Relaxed structures from a DFT study of CCH2NH2 adsorbed on Co/Si-terminated CoSi2(110)

They can include metastable forms and reference structures, such as a clean host or a free molecule. Learned potentials proposed many of the starting structures, and made any amorphous part.

A slab (C2Co30H4NSi60), relaxed in rev-vdW-DF2 with the first 54 atoms held:
97
Lattice="11.3475 0 0 -3.7825 10.6985 0 0 0 25" pbc="T T F"
Co 0 0 6
Si 6.935 0.446 6
Si 9.456 1.337 6
Co 5.043 1.783 6
Si 0.63 2.229 6
Si 3.152 3.12 6
Co -1.261 3.566 6
Si 5.674 4.012 6
Si 8.195 4.904 6
Co 3.783 5.349 6
Si -0.63 5.795 6
Si 1.891 6.687 6
Co -2.522 7.132 6
Si 4.413 7.578 6
Si 6.935 8.47 6
Co 2.522 8.915 6
Si -1.891 9.361 6
Si 0.63 10.253 6
Si 1.261 0.446 7.891
Co 8.195 0.892 7.891
Si 3.783 1.337 7.891
Si 6.304 2.229 7.891
Co 1.891 2.675 7.891
Si 8.826 3.12 7.891
Si 0 4.012 7.891
Co 6.935 4.458 7.891
Si 2.522 4.904 7.891
Si 5.043 5.795 7.891
Co 0.63 6.241 7.891
Si 7.565 6.687 7.891
Si -1.261 7.578 7.891
Co 5.674 8.024 7.891
Si 1.261 8.47 7.891
Si 3.782 9.361 7.891
Co -0.63 9.807 7.891
Si 6.304 10.253 7.891
Co 0 0 9.783
Si 6.935 0.446 9.783
Si 9.456 1.337 9.783
Co 5.043 1.783 9.783
Si 0.63 2.229 9.783
Si 3.152 3.12 9.783
Co -1.261 3.566 9.783
Si 5.674 4.012 9.783
Si 8.195 4.904 9.783
Co 3.783 5.349 9.783
Si -0.63 5.795 9.783
Si 1.891 6.687 9.783
Co -2.522 7.132 9.783
Si 4.413 7.578 9.783
Si 6.935 8.47 9.783
Co 2.522 8.915 9.783
Si -1.891 9.361 9.783
Si 0.63 10.253 9.783
Co 8.216 0.895 11.619
Co 1.87 2.67 11.62
Co 6.957 4.445 11.628
Co 0.624 6.212 11.63
Co -0.621 9.816 11.647
Si 1.247 0.441 11.689
Si 3.793 1.364 11.703
Si 6.302 2.214 11.705
Si 8.876 3.123 11.748
Si 2.544 4.893 11.714
Si 5.047 5.776 11.697
Si 7.573 6.688 11.686
Si -1.263 7.574 11.684
Co 5.662 8.026 11.653
Si 1.266 8.448 11.694
Si 3.754 9.373 11.705
Si 6.32 10.253 11.692
Si -0.044 3.985 11.75
Si 8.194 4.915 13.538
Si -0.632 5.807 13.535
Si 4.398 7.573 13.511
Si 6.969 8.498 13.502
Si -1.932 9.366 13.502
Si 0.621 10.26 13.52
Co -0.008 0.029 13.594
Si 6.934 0.432 13.632
Si 9.203 1.231 13.581
Co 5.053 1.794 13.57
Si 0.89 2.305 13.582
Si 3.15 3.111 13.626
Si 5.742 4.035 13.562
Co 3.807 5.344 13.579
Si 1.856 6.652 13.559
Co -2.519 7.138 13.554
Co 2.497 8.892 13.572
Co 10.092 3.543 13.735
C 10.747 1.69 14.546
N -1.235 3.551 15.855
C 10.587 2.138 15.99
H 9.194 3.707 16.277
H -0.58 4.23 16.251
H 9.844 1.535 16.534
H 0.187 2.1 16.549

A slab (C2Co30H4NSi60), relaxed in rev-vdW-DF2 with the first 54 atoms held:
97
Lattice="11.3475 0 0 -3.7825 10.6985 0 0 0 25" pbc="T T F"
Co 0 0 6
Si 6.935 0.446 6
Si 9.456 1.337 6
Co 5.043 1.783 6
Si 0.63 2.229 6
Si 3.152 3.12 6
Co -1.261 3.566 6
Si 5.674 4.012 6
Si 8.195 4.904 6
Co 3.783 5.349 6
Si -0.63 5.795 6
Si 1.891 6.687 6
Co -2.522 7.132 6
Si 4.413 7.578 6
Si 6.935 8.47 6
Co 2.522 8.915 6
Si -1.891 9.361 6
Si 0.63 10.253 6
Si 1.261 0.446 7.891
Co 8.195 0.892 7.891
Si 3.783 1.337 7.891
Si 6.304 2.229 7.891
Co 1.891 2.675 7.891
Si 8.826 3.12 7.891
Si 0 4.012 7.891
Co 6.935 4.458 7.891
Si 2.522 4.904 7.891
Si 5.043 5.795 7.891
Co 0.63 6.241 7.891
Si 7.565 6.687 7.891
Si -1.261 7.578 7.891
Co 5.674 8.024 7.891
Si 1.261 8.47 7.891
Si 3.782 9.361 7.891
Co -0.63 9.807 7.891
Si 6.304 10.253 7.891
Co 0 0 9.783
Si 6.935 0.446 9.783
Si 9.456 1.337 9.783
Co 5.043 1.783 9.783
Si 0.63 2.229 9.783
Si 3.152 3.12 9.783
Co -1.261 3.566 9.783
Si 5.674 4.012 9.783
Si 8.195 4.904 9.783
Co 3.783 5.349 9.783
Si -0.63 5.795 9.783
Si 1.891 6.687 9.783
Co -2.522 7.132 9.783
Si 4.413 7.578 9.783
Si 6.935 8.47 9.783
Co 2.522 8.915 9.783
Si -1.891 9.361 9.783
Si 0.63 10.253 9.783
Co 8.204 0.888 11.645
Co 1.897 2.653 11.642
Co 0.634 6.224 11.637
Co 5.628 8.039 11.638
Co -0.623 9.8 11.606
Si 1.25 0.427 11.702
Si 3.807 1.334 11.692
Si 6.307 2.217 11.689
Si 8.853 3.12 11.696
Si 0.012 4.013 11.7
Co 6.961 4.46 11.672
Si 2.529 4.87 11.679
Si 5.057 5.8 11.662
Si 7.548 6.712 11.675
Si -1.27 7.579 11.704
Si 1.285 8.486 11.736
Si 6.318 10.256 11.697
Si 3.72 9.364 11.764
Si 9.475 1.344 13.543
Si 0.653 2.219 13.541
Si 3.185 3.102 13.521
Si 5.67 3.962 13.513
Si 8.267 4.957 13.536
Co 3.852 5.335 13.51
Si 1.973 6.654 13.455
Co 8.746 7.199 13.543
Si 6.85 8.479 13.546
Si 0.527 10.268 13.518
Si 7.007 0.473 13.558
Co 5.072 1.739 13.575
Co -1.243 3.566 13.551
Si 4.416 7.594 13.576
Si -1.841 9.402 13.555
Co 7.569 10.679 13.579
Si -0.617 5.882 13.662
Co 2.472 8.981 13.737
C 0.68 6.606 14.739
N 1.981 8.442 15.725
C 0.766 7.553 15.886
H -0.112 8.221 15.915
H 2.807 7.953 16.088
H 1.872 9.286 16.297
H 0.815 7.031 16.861

A slab (C2Co30H4NSi60), relaxed in rev-vdW-DF2 with the first 54 atoms held:
97
Lattice="11.3475 0 0 -3.7825 10.6985 0 0 0 25" pbc="T T F"
Co 0 0 6
Si 6.935 0.446 6
Si 9.456 1.337 6
Co 5.043 1.783 6
Si 0.63 2.229 6
Si 3.152 3.12 6
Co -1.261 3.566 6
Si 5.674 4.012 6
Si 8.195 4.904 6
Co 3.783 5.349 6
Si -0.63 5.795 6
Si 1.891 6.687 6
Co -2.522 7.132 6
Si 4.413 7.578 6
Si 6.935 8.47 6
Co 2.522 8.915 6
Si -1.891 9.361 6
Si 0.63 10.253 6
Si 1.261 0.446 7.891
Co 8.195 0.892 7.891
Si 3.783 1.337 7.891
Si 6.304 2.229 7.891
Co 1.891 2.675 7.891
Si 8.826 3.12 7.891
Si 0 4.012 7.891
Co 6.935 4.458 7.891
Si 2.522 4.904 7.891
Si 5.043 5.795 7.891
Co 0.63 6.241 7.891
Si 7.565 6.687 7.891
Si -1.261 7.578 7.891
Co 5.674 8.024 7.891
Si 1.261 8.47 7.891
Si 3.782 9.361 7.891
Co -0.63 9.807 7.891
Si 6.304 10.253 7.891
Co 0 0 9.783
Si 6.935 0.446 9.783
Si 9.456 1.337 9.783
Co 5.043 1.783 9.783
Si 0.63 2.229 9.783
Si 3.152 3.12 9.783
Co -1.261 3.566 9.783
Si 5.674 4.012 9.783
Si 8.195 4.904 9.783
Co 3.783 5.349 9.783
Si -0.63 5.795 9.783
Si 1.891 6.687 9.783
Co -2.522 7.132 9.783
Si 4.413 7.578 9.783
Si 6.935 8.47 9.783
Co 2.522 8.915 9.783
Si -1.891 9.361 9.783
Si 0.63 10.253 9.783
Co 1.895 2.668 11.615
Co 0.628 6.244 11.627
Co -0.626 9.8 11.613
Si 1.26 0.437 11.691
Co 8.202 0.908 11.656
Si 3.777 1.327 11.696
Si 6.281 2.192 11.686
Si 8.848 3.124 11.686
Si 0.011 4.022 11.675
Co 6.932 4.447 11.748
Si 2.523 4.905 11.694
Si 5.021 5.81 11.678
Si 7.574 6.692 11.682
Si -1.255 7.578 11.677
Co 5.675 8.025 11.661
Si 1.288 8.475 11.708
Si 3.782 9.371 11.695
Si 6.311 10.26 11.695
Si 5.463 3.911 13.405
Co 0.005 -0.001 13.549
Si 6.943 0.485 13.53
Si 9.508 1.414 13.523
Si 0.611 2.248 13.511
Si 4.416 7.578 13.538
Si 7.031 8.443 13.515
Si -1.881 9.337 13.526
Si 0.556 10.191 13.548
Co 5 1.726 13.583
Si 3.054 3.089 13.577
Co -1.245 3.649 13.558
Si 8.032 4.849 13.607
Co 3.766 5.352 13.554
Si 1.927 6.739 13.609
Co -2.466 7.075 13.559
Co 2.549 8.967 13.577
Si -0.278 5.95 13.656
C -1.756 5.391 14.541
N 7.638 4.697 15.596
H 7.445 3.739 15.914
C 9.03 5.188 15.938
H 6.886 5.312 15.928
H 9.557 4.42 16.523
H 8.958 6.114 16.529

A slab (C2Co30H4NSi60), relaxed in rev-vdW-DF2 with the first 54 atoms held:
97
Lattice="11.3475 0 0 -3.7825 10.6985 0 0 0 25" pbc="T T F"
Co 0 0 6
Si 6.935 0.446 6
Si 9.456 1.337 6
Co 5.043 1.783 6
Si 0.63 2.229 6
Si 3.152 3.12 6
Co -1.261 3.566 6
Si 5.674 4.012 6
Si 8.195 4.904 6
Co 3.783 5.349 6
Si -0.63 5.795 6
Si 1.891 6.687 6
Co -2.522 7.132 6
Si 4.413 7.578 6
Si 6.935 8.47 6
Co 2.522 8.915 6
Si -1.891 9.361 6
Si 0.63 10.253 6
Si 1.261 0.446 7.891
Co 8.195 0.892 7.891
Si 3.783 1.337 7.891
Si 6.304 2.229 7.891
Co 1.891 2.675 7.891
Si 8.826 3.12 7.891
Si 0 4.012 7.891
Co 6.935 4.458 7.891
Si 2.522 4.904 7.891
Si 5.043 5.795 7.891
Co 0.63 6.241 7.891
Si 7.565 6.687 7.891
Si -1.261 7.578 7.891
Co 5.674 8.024 7.891
Si 1.261 8.47 7.891
Si 3.782 9.361 7.891
Co -0.63 9.807 7.891
Si 6.304 10.253 7.891
Co 0 0 9.783
Si 6.935 0.446 9.783
Si 9.456 1.337 9.783
Co 5.043 1.783 9.783
Si 0.63 2.229 9.783
Si 3.152 3.12 9.783
Co -1.261 3.566 9.783
Si 5.674 4.012 9.783
Si 8.195 4.904 9.783
Co 3.783 5.349 9.783
Si -0.63 5.795 9.783
Si 1.891 6.687 9.783
Co -2.522 7.132 9.783
Si 4.413 7.578 9.783
Si 6.935 8.47 9.783
Co 2.522 8.915 9.783
Si -1.891 9.361 9.783
Si 0.63 10.253 9.783
Co 8.21 0.893 11.624
Co 1.878 2.671 11.624
Co 6.935 4.45 11.643
Co 0.636 6.231 11.644
Co -0.624 9.814 11.648
Si 1.25 0.447 11.686
Si 3.792 1.36 11.703
Si 6.297 2.208 11.703
Si 8.844 3.116 11.696
Si -0.014 4 11.699
Si 2.547 4.892 11.71
Si 5.037 5.79 11.698
Si 7.568 6.688 11.687
Si -1.262 7.575 11.686
Co 5.665 8.027 11.652
Si 1.268 8.465 11.698
Si 3.755 9.371 11.709
Si 6.314 10.258 11.688
Si 5.7 4.017 13.529
Si 8.243 4.888 13.509
Si -0.654 5.757 13.51
Si 1.885 6.671 13.531
Si 4.404 7.582 13.519
Si 6.97 8.514 13.505
Si -1.947 9.376 13.505
Si 0.617 10.253 13.522
Co -0.018 0.056 13.571
Si 6.942 0.445 13.626
Si 9.213 1.252 13.601
Co 5.046 1.785 13.572
Si 0.871 2.319 13.6
Si 3.144 3.115 13.625
Co 10.104 3.51 13.595
Co 3.803 5.352 13.583
Co -2.52 7.131 13.551
Co 2.499 8.905 13.583
C -0.619 1.751 14.591
C -0.653 1.85 16.128
H 9.336 3.398 16.348
H -0.432 3.897 16.351
H 10.009 1.085 16.526
H 0.347 1.619 16.53
N -1.065 3.15 16.647
